Task: estimate the r2SCAN result for an O atom (bonded to 2 In and 1 Zn; 3.81 Å from the defect) at an O vacancy holding one H (charge -1; as H on metal; the missing O was bonded to 2 In, 1 Ga and 1 Zn; nearest metals Zn at 1.8 Å, Ga at 1.9 Å, In at 2.0 Å, In at 2.6 Å and In at 3.8 Å) in low-density amorphous structure of InGaZnO4 at 5.24 grams per cubic centimetre (remark: such values missed their lab check; a learned potential made the glass; it may ionize in a larger cell; metals trap two of the electrons, and in HSE06 such forms are almost never as stable as charge +1).
Answer: NQCC C_Q for ¹⁷O 5.02 MHz and electric-field-gradient (EFG) asymmetry η 0.88

Task: estimate the LDA result for a 4-layer stack of MoS2 in AbA BcB CbC BcB stacking (sites lettered from the bottom, anions in capitals) (remark: not checked against measurements).
Answer: lattice constant (fixed at the monolayer value) 3.120 Å, Δφ (electrostatic potential in vacuum, above minus below) -83.8 mV and out-of-plane 2D polarization (positive upward) -0.742 pC/m

Task: estimate the HISS result for an O-Al2 dangling bond near the amorphous-Al2O3/monolayer-MoS2 heterointerface (1.2 Å into the a-Al2O3 from interface 1) (remark: one site in one model; the defect moves or rebonds away from this site; includes a wider rearrangement of the stack; not converged with the cell's size; its depth differs with its charge; the same calculation in HSE06 missed its lab check).
Answer: E_t − E_V (+1/-1, ML MoS2) 0.83 eV

Task: estimate the ωB97X-D3(BJ) result for gaseous ZrOF (name: fluorooxozirconium).
Answer: zero-point energy 0.116 eV

Task: estimate the RPA@PBEsol//r2SCAN+rVV10 result for TiN(111) with a full layer of O in place of the next N layer, with adsorbed SiCl4 (undissociated, 1.08 molecules/nm²) (remark: not checked against measurements; an idealized termination).
Answer: E_slab+ads − E_slab − E_ads,free -0.37 eV

Task: estimate the PBEsol result for a 6-atom Rh cluster on monolayer h-BN (unreacted with the surface) (remark: the same calculation in r2SCAN+rVV10 missed its lab check).
Answer: energy of the heaped or upright form less the flat-lying form -2.47 eV

Task: estimate the LAK on r2SCAN geometries result for an O atom (bonded to 1 In and 3 Zn; 3.42 Å from the defect) at an O vacancy (charge +2; the missing O was bonded to 1 Ga and 3 Zn; nearest metals Zn at 1.9 Å, Zn at 2.4 Å, Ga at 2.8 Å, Zn at 3.0 Å and Zn at 3.1 Å) in non-crystalline In–Ga–Zn oxide with [In]:[Ga]:[Zn] = 1:3:6 (remark: such values missed their lab check; a learned potential made the glass).
Answer: NQCC C_Q for ¹⁷O -2.13 MHz

Task: estimate the r2SCAN+rVV10//rev-vdW-DF2 result for CH3CH2NHCH3 on Ni/Si-terminated NiSi(111) (remark: the same calculation in rev-vdW-DF2 missed its lab check).
Answer: chemisorption or physisorption energy (negative if bound) -1.80 eV and formation energy (gas-phase references: CH4, NH3, H2) 0.94 eV

Task: estimate the r2SCAN result for tetragonal (P42/nmc) ZrO2 with Al on 6.25% of the cation sites and Ta on 6.25% of the cation sites (clamped to the polar phase's (001) plane at +2% biaxial strain, in its own lowest orientation, one quasi-random Zr28Al2Ta2O64 cell) (remark: not checked against measurements; the tetragonal cell is distorted, and is tetragonal only on average).
Answer: short lattice constant of the pseudocubic cell 5.048 Å, middle pseudocubic lattice parameter 5.131 Å and largest pseudocubic lattice parameter 5.401 Å

Q: What does rev-vdW-DF2 give for the band of the bend of CH bonded to two C (mixed with the C-C stretch of CH bonded to two C; the highest in wavenumber of 7 such; one mode per cell) at the reacting site after the step O-H* + SiPh(OMe)3 → O-SiPh(OMe)2* + MeOH on α-cristobalite SiO2(101) with 4.9 single silanols per nm² (1.6 nm² cell) (remark: not checked against measurements; the product may have lower forms)?
A: The IR intensity per cell with the field normal to the surface is 6.5 km/mol.

Q: What does r2SCAN + Boltzmann transport with a constant relaxation time give for tetragonal YPt2Si2 (I4/mmm, No. 139) (r2SCAN-relaxed structure) (remark: this method missed its lab check on Hall coefficients for a constant mean free path)?
A: The weak-field ordinary Hall coefficient at 295 K with the magnetic field along the a axis is 1.76 ×10⁻¹⁰ m³/C, the low-field ordinary Hall coeff. (295 K, B ∥ c, n-type negative) is -1.38 ×10⁻¹⁰ m³/C and the orientationally averaged weak-field ordinary Hall coefficient at 295 K is 0.715 ×10⁻¹⁰ m³/C.

Task: estimate the optB88-vdW//rev-vdW-DF2 result for the dissociation step *Hf(HBr)(NH2)Br → *Hf(NH2)Br + *HBr on the (100) facet of HfN terminated by both Hf and N (remark: the same calculation in rev-vdW-DF2 missed its lab check; the program warned about an electronic state; freeing the products takes more than this barrier; only an estimate, as no saddle converged; a reactant or product has no intact minimum).
Answer: forward barrier E_a,fwd, referenced to the adsorbed reactant 0.10 eV

Q: What does ωB97M-V//ωB97X-D3(BJ) give for the reaction WF⁺(g) → W⁺(g) + F(g) (remark: not checked against measurements; includes a large, rough spin-orbit shift)?
A: The energy change on dissociation at 0 K is 5.06 eV.

Task: estimate the r2SCAN+rVV10 result for a free-standing wurtzite (P6_3mc) ZnO(11-20) slab with 10 cation layers (peroxide-type oxygen adsorption on both sides, 1 O per side per 29 Å² cell) (remark: not checked against measurements).
Answer: ECN of cation layer 1 from each surface, averaged over the two sides 3.1, ECN of cation layer 2 from each surface, averaged over the two sides 4.0, ECN of cation layer 3 from each surface, averaged over the two sides 4.0, ECN of cation layer 4 from each surface, averaged over the two sides 4.0 and ECN of cation layer 5 from each surface, averaged over the two sides 4.0

Task: estimate the HSE06 ΔSCF on r2SCAN geometries result for the point defect C(La) in hexagonal lanthanum oxide (charge +1, on the O site with 4 La at 2.37 to 2.45 Å, atom: O with 5 La at 2.42 to 2.87 Å, 3.5 Å from the defect) (remark: such values missed their lab check).
Answer: O 1s core-level shift relative to the same site in the perfect crystal -0.11 eV and O 1s core-level shift with respect to the site-averaged pristine bulk value -0.38 eV

Q: What does ωB97M-V//ωB97X-D3(BJ) give for electron-impact dissociative attachment of IrHF2 gas forming IrHF and F⁻ (remark: not checked against measurements; a ground state's spin is unsure)?
A: The 0 K thermochemical threshold energy is 1.36 eV.

Task: estimate the optB88-vdW//r2SCAN+rVV10 result for the reaction Si-H* + Mo(NMe2)4 → Si-NMe2* + MoH(NMe2)3 (Mo(NMe2)4 = tetrakis(dimethylamido)molybdenum) on Si(100) (2×1) reconstructed surface with every dimer atom capped by one H (1.18 nm² supercell) (remark: not checked against measurements).
Answer: overall reaction energy, separated reactants to separated products 0.34 eV

Task: estimate the r2SCAN result for the full 60° dislocation in cubic zinc telluride (ZnTe) (F-43m, No. 216) (dislocation with b = 1/2⟨110⟩ lying along ⟨110⟩ in the (111) slip plane, lowest-lying core structure located, periodic dipole model, 20 Å between cores) (remark: not checked against measurements).
Answer: min. bond angle (Te core) 77 °, largest bond angle in the Te core 145 °, minimum Voronoi atomic volume deviation from the bulk value in the Te dislocation core -8.1 % and maximum Voronoi volumetric strain of an atom at the Te core, relative to bulk 22.5 %

Q: What does r2SCAN give for the impurity-diffusion jump of one manganese atom into a neighboring silver vacancy in cubic silver (Ag) (Fm-3m, No. 225) (jump distance 2.9 Å, fractional displacement (0, 0.5, 0.5)) (remark: not checked against measurements)?
A: The saddle-point energy relative to the initial state is 0.52 eV.

Q: What does transition-state theory on optB88-vdW//r2SCAN+rVV10 give for the reaction AlEt3 → AlEt2* + Et* (AlEt3 = triethylaluminium) at a full inhibitor layer of (dimethylamino)trimethylsilane (bound by SiMe3(NMe2) → SiC5H14N* + ½ H2; 1.9 per nm²), less one molecule per cell, on bare Ru(0001) (1.57 nm² cell, gas at 10 Pa) (remark: not checked against measurements; with estimated vibrations)?
A: The k_B T² d ln k/dT for the reaction from the adsorbed state at 250 °C is 0.09 eV, the log10 of the first-order rate constant for reaction of the adsorbed species, in s⁻¹, at 250 °C is 12.2 and the log10 of forward reaction events per site per second at 250 °C, disregarding the reverse reaction is 4.3.

Task: estimate the scalar-relativistic CCSD(T) result for an isolated neutral Li–I atom pair (head-on approach along the lowest potential curve found, at the stated c.m. energy) (remark: not checked against measurements).
Answer: distance of closest approach at 1000 eV 0.3396 Å and distance of closest approach at 3000 eV 0.2061 Å

Task: estimate the HSE06-D3(BJ)//r2SCAN+rVV10 result for the reaction BuSH → SBu* + H* (by S-H scission; BuSH = butanethiol) on Cu native-oxide surrogate, Cu2O(100) with 5.6 bridging OH per square nanometer (1.43 nm² supercell) (remark: not checked against measurements).
Answer: reaction energy before product desorption, relative to the separated reactants, with the surface annealed -1.87 eV

Q: What does PBEsol give for wurtzite GaN with Er on 41.7% of the cation sites (stress-free, one quasi-random Ga28Er20N48 cell) (remark: not checked against measurements)?
A: The electromechanical coupling coefficient k_t² is 13.3 %.

Task: estimate the harmonic transition-state theory on r2SCAN+rVV10//rev-vdW-DF2 result for the elementary step CoH(PF3)4* → Co(PF3)4* + H* on CoAl(110) (Al/Co termination, PF3 precoverage 1.9 nm⁻²) (surface cell area 1.6 nm²) (remark: the same calculation in rev-vdW-DF2 missed its lab check on clean surfaces' barriers; the program warned about an electronic state; the slab's lower magnetic state isn't used; may be too fast, as any rise to the separated fragments isn't counted).
Answer: log10 of the forward rate constant in s⁻¹ at 200 °C 8.2, log10 of the forward rate constant in s⁻¹ at 300 °C 9.1, log10 of the forward rate constant in s⁻¹ at 400 °C 9.7 and log₁₀ of the reaction probability per gas-surface collision at 300 °C, without blocking by the layer -1.7

Q: What does PBEsol ΔSCF on r2SCAN+rVV10 geometries give for a C atom (in C8H8O2Ru; bonded to H, 2 C and Ru; one of 4 alike) of reacted tricarbonyl(1,3-cyclohexadiene)ruthenium (split into C8H8O2Ru (on W) and CO (on W)) on bare W(110) (coverage 0.88 per nm²) (remark: its lab check passed, but had no case like this; other products may be lower)?
A: The C 1s core-electron binding energy (CEBE) from E_F on a scale anchored to one measured line is 283.85 eV.

Q: What does r2SCAN + harmonic transition-state theory give for an O-vacancy defect near the Hf0.5Zr0.5O2(100) (orthorhombic)/Al2O3 (amorphous) interface (0.7 Å into the amorphous Al2O3 from interface 1, total charge +2, reaction: H in the O vacancy + H on a nearby anion → the vacancy + H2) (remark: one path at one site in one model; the reactants have a lower arrangement; only H's modes are counted; no tunnelling; not checked against measurements)?
A: The forward H/D kinetic isotope effect at 125 °C is 2.9 and the forward H/D kinetic isotope effect at 400 °C is 2.0.

Q: What does r2SCAN+rVV10 give for a slab model of the monoclinic Hf0.5Zr0.5O2 (100) surface (P21/c, free-standing, 6 cation layers) (alternating planes of hafnium and zirconium, uptake of 4 H2O per 27 Å² cell on each face) (remark: not checked against measurements; some molecules are loosely bound and turn easily; sensitive to the arrangement of H)?
A: The interlayer spacing between cation layers 1 and 2 (numbered from the surface with the higher vacuum level) is 2.253 Å, the interlayer spacing between cation layers 2 and 3 (numbered from the surface with the higher vacuum level) is 2.791 Å, the interlayer spacing between cation layers 3 and 4 (numbered from the surface with the higher vacuum level) is 2.253 Å, the interlayer spacing between cation layers 4 and 5 (numbered from the surface with the higher vacuum level) is 2.791 Å and the interlayer spacing between cation layers 5 and 6 (numbered from the surface with the higher vacuum level) is 2.253 Å.

Q: What does B2GP-PLYP-D3(BJ)//ωB97X-D3(BJ) give for the gas-phase dissociation RhCp(CO)2 → Rh(CO)2 + Cp (remark: not checked against measurements)?
A: The BDE at 0 K is 4.09 eV.

Q: What does r2SCAN+rVV10 give for Sr-substituted anatase TiO2 with 1 Sr on the Ti sublattice and 1 vacancy on the O sublattice per 8 f.u. (stress-free P1 structure, lowest-energy arrangement identified) (remark: not checked against measurements; the anatase cell is probably only metastable; the anatase cell is partly reconstructed)?
A: The min. lattice const. is 3.599 Å, the median cell edge length is 3.808 Å, the largest unit cell length is 10.497 Å, the volume per f.u. is 35.64 Å3 and the max. displacement from ideal site is 1.41 Å.

Q: What does HSE06 give for the (N(P) + V(P)) complex in gallium phosphide (GaP) (lowest-energy configuration for each charge state) (remark: not checked against measurements)?
A: The E_f(strained) − E_f(unstrained) for q = +1 at E_F = E_VBM, hydrostatic ΔV/V_0 = -1.5% is -239 meV, the E_f(strained) − E_f(unstrained) for q = +1 at E_F = E_VBM, hydrostatic ΔV/V_0 = +1.5% is 216 meV, the formation energy relative to the unstrained crystal at -2% biaxial strain in the (001) plane, most stable orientation, defect charge +1, Fermi energy at the valence band edge is -453 meV, the formation energy relative to the unstrained crystal at +2% biaxial strain in the (001) plane, most stable orientation, defect charge +1, Fermi energy at the valence band edge is 309 meV, the change in defect formation energy at -1% strain under uniaxial stress along [110] for charge state +1, most favorable orientation, Fermi level at the VBM is -113 meV and the change in defect formation energy at +1% strain under uniaxial stress along [110] for charge state +1, most favorable orientation, Fermi level at the VBM is 54 meV.

Task: estimate the unimolecular rate theory on PBE0-D3(BJ) result for gaseous Al(EtCp)I2 (10 Pa in 100 Pa N2) (remark: the same calculation in ωB97M-V missed its lab check on main-group rates; faster routes may be missing).
Answer: log k upper limit (base 10, k in s⁻¹) for total one-step unimolecular decomposition at 100 °C -12.8, log k upper limit (base 10, k in s⁻¹) for total one-step unimolecular decomposition at 200 °C -7.3, log k upper limit (base 10, k in s⁻¹) for total one-step unimolecular decomposition at 300 °C -3.7, log k upper limit (base 10, k in s⁻¹) for total one-step unimolecular decomposition at 400 °C -1.2 and T(k_tot,upper = 0.01 s⁻¹) for one-step unimolecular decomposition 365 °C

Q: What does B2GP-PLYP-D3(BJ)//ωB97X-D3(BJ) give for gaseous Ni(CO)(PF3) (name: carbonyl(trifluorophosphine)nickel) (remark: not checked against measurements; the double hybrid and the other functionals disagree; spin-contaminated)?
A: The vertical electron affinity is -0.83 eV, the EA (adiabatic) is -0.85 eV and the anion VDE is -0.45 eV.